DFT results

GaSb, (110) surface slab, about 13 Å thick by rSCAN -> IP 4.78 eV
Ta2O5 [Cmmm], (010)-oriented surface, 6.5 Å film by r2SCAN -> electron affinity χ 3.49 eV [measured: Ta2O5 (phase not stated): electron affinity = 3.2 eV]
Al2NP [P3m1] by PBEsol (remark: doubtful) -> shear modulus (VRH average) 54.38 GPa, Young's modulus E in the Hill approximation 141.3 GPa, elastic stiffness constant C11 183.4 GPa, elastic stiffness constant C12 82.49 GPa, elastic stiffness constant C13 70.21 GPa, elastic stiffness constant C33 247.1 GPa
NiIrGe [P4/nmm], (001)-oriented surface, 6.1 Å film by PBE -> electronic DOS in a window of about ±0.2 eV centered on the Fermi energy 1.108 states/eV per atom